Calculated properties

gas-phase DEA reaction SiCl3(O2CH) + e⁻ → SiCl2(O2CH)⁻ + Cl
functional: ωB97M-V//ωB97X-D3(BJ)
remark: not checked against measurements
thermodynamic energy threshold E_thr at 0 K: 1.68 eV

CH3O on Cp-precovered Mo(110) (2.3 Cp/nm²), lateral cell area: 1.75 nm²
functional: r2SCAN+rVV10//rev-vdW-DF2
remark: the same calculation in rev-vdW-DF2 missed its lab check on clean surfaces
E_f [CH4(g)/H2O(g)/H2(g) reference]: -0.39 eV